First-principles data

LDA gives RbKPo (I-4m2, no. 119) an energy of mixing from K2Po and Rb2Po in the Fm-3m structure of 6.942 meV/atom.